| Crystal | Space group | Method | Remark | Compression modulus [GPa] |
|---|---|---|---|---|
| Sc2TiN | Immm | DFT-PBEsol | - | 104 |
| LaLuAg2Cu2Zn6 | Imm2 | DFT-PBEsol | - | 99 |
| ordered Hf0.5Ti0.5Ni3 | P-6m2 | hybrid DFT (HSE06) | - | 202 |
| PbSi4C5 | I-4 | PET-OMAD-S+D3(BJ) (machine-learned potential) | - | 196 |
| La2Ni2ON3 | Fmmm | DFT-PBEsol | - | 171 |
| NbZn3Pt4 | I4/mmm | PET-OMat-S (machine-learned potential) | - | 183 |
| ordered Ge0.2Si0.8C | I-4m2 | DFT (r2SCAN) | - | 219 |
| ordered Ta1.5Nb0.5W3Co | Immm | PET-OMat-S (machine-learned potential) | - | 227 |
| YLu3S8 | P1 | PET-OMat-S (machine-learned potential) | - | 72 |
| Cu2ZnCl4 | I-42m | DFT-PBEsol | - | 24 |
| Ca2CdI6 | P-31m | rVV10 | - | 17 |
| AlNi2Cu3 | P6/mmm | hybrid DFT (HSE06) | - | 138 |
| CsYIn2Br3Cl3 | P1 | DFT-PBEsol | - | 8 |
| PtRh | R-3m | DFT-PBEsol | - | 293 |
| SrAuAg | P-6m2 | PET-OMat-S (machine-learned potential) | - | 43 |
| BaSr2La | P4/mmm | PET-OMAD-S (machine-learned potential) | doubtful: it relaxed to a cell whose proportions differ from the given one's by over 8% | 13 |
| AuInS2 | R-3m | PET-OMAD-S (machine-learned potential) | - | 64 |
| TiVWSi6 | Fmm2 | DFT-PBEsol | - | 187 |
| K2SrIn | P4/mmm | hybrid DFT (HSE06) | - | 8 |
| ordered Mg0.25Zn0.75S0.75Te0.25 | P3m1 | DFT-PBEsol | - | 62 |
| SrPt2SiAl | I-4m2 | HSE03 | - | 97 |
| ordered Ga0.25In0.75As0.5P0.25Sb0.25 | Cm | DFT (LDA) | - | 60 |
| TaCoSi | Cmcm | MACE-MPA-0 (machine-learned potential) | - | 224 |
| vacancy-ordered double perovskite Cs2ZrBr6 | Fm-3m | rVV10 | - | 17 |
| Y2ScInO | P4/mmm | SevenNet-l3i5 (machine-learned potential) | - | 100 |
| ordered CsMgP0.5As0.5 | P4mm | DFT-PBEsol | - | 22 |
| Fe3CoS4 | I-42m | rVV10 | - | 54 |
| LuMo5 | P4/mmm | DFT-PBEsol | - | 194 |
| PdAu7 | Fm-3m | hybrid DFT (HSE06) | - | 148 |
| Ag2AlBSe4 | I-4 | PET-OMAD-S (machine-learned potential) | - | 69 |
| ordered ZrSi0.25Ge0.75Te0.5Se0.5 | Fmm2 | MACE-MPA-0 (machine-learned potential) | doubtful: it relaxed to a cell whose proportions differ from the given one's by over 8% | 101 |
| Ca2SnTe3 | P-3m1 | PET-OMat-S (machine-learned potential) | - | 37 |